## Ca₃InO (space group Pm3̄m), at 4 GPa
HSE06 hybrid DFT results
calculated band gap: 0.00 eV

## Sb₂SnSe₅ (space group P1)
SevenNet-l3i5+D3(BJ) (machine-learned potential) results
lowest optical phonon at the zone centre (negative if imaginary): 20.18 cm⁻¹

## K₂MgZnF₆ (space group Fm3̄m)
DFT (PBEsol) results
calculated band gap: 5.59 eV

## ScLu₂TaO₇ (space group Cmcm)
r2SCAN meta-GGA results
formation energy: -3.58 eV per atom